Computed values

crystal & space group & method & result \\
\hline
C24H10F10Hg & P-1, no. 2 & r2SCAN+rVV10 & shortest C–H distance 1.08 Å; shortest C–F distance 1.33 Å; nearest-neighbour spacing d(C–C) 1.38 Å; shortest Hg–C distance 2.06 Å \\
Ta4C2SbP & P-6m2, no. 187 & DFT-r2SCAN & Sb 5p orbital occupancy per atom 3.5; E_F-referenced center of mass of the occupied Sb 5p partial DOS -4.34 eV; P 3p orbital occupancy per atom 3.7; E_F-referenced center of mass of the occupied P 3p partial DOS -4.66 eV \\
VPd14Al & P4/mmm & DFT-r2SCAN & Curie point temperature 252 K; magnetic ordering temperature in the mean-field approximation 340 K; asymptotic Curie temperature 340 K; spin wave (SW) bandwidth W_SW 267 meV \\
Cs2LiLaI6 & P-3m1 & r2SCAN+rVV10 & calculated E_gap 3.45 eV \\
intermetallic Y2Cu5Zn5 & Pmmm, no. 47 & DFT-r2SCAN & Fermi-level density of states 0.49 per eV per atom \\
NaHg2O2Cl & P6222 & DFT-r2SCAN & cell volume per atom 19.8 Å³/atom \\
CmSb5O12 & R-3m & DFT-r2SCAN & shortest Sb–O distance 1.98 Å; nearest-neighbour distance d(Cm–O) 2.66 Å \\
rubidium gold fluoride (RbAuF6) & R-3, no. 148 & DFT-r2SCAN & Pugh's ductility index (B/G) 1.94; longitudinal wave velocity 2.43 km s⁻¹; transverse acoustic velocity 1.34 km s⁻¹; average speed of sound 1.50 km s⁻¹; Debye temperature 177 K; theoretical minimum κ_L 0.45 W m-1 K-1 \\
intermetallic SrCa2Mg2 & P21/m, no. 11 & DFT-r2SCAN & shortest Ca–Mg distance 3.42 Å; shortest Sr–Mg distance 3.58 Å \\
sodium lithium neptunium bromide (Na2LiNpBr6) & R3, no. 146 & DFT-HSE06 & calculated minimum direct energy gap 3.76 eV \\
intermetallic Nb3Rh2Ir3 & Pmmm, no. 47 & DFT-r2SCAN & elastic stiffness C44 157 GPa; elastic stiffness C55 140 GPa; elastic stiffness C66 151 GPa \\
intermetallic BaCa3Ga2 & Cmmm, no. 65 & DFT-r2SCAN & Fermi-level density of states 0.78 per eV per atom \\